{"compound": "Co4Pd(11-20) surface", "space_group": "R-3m", "system": "thickness t = 7.6 Å", "method": "DFT-r2SCAN", "surface formation energy [J/m2]": 2.1}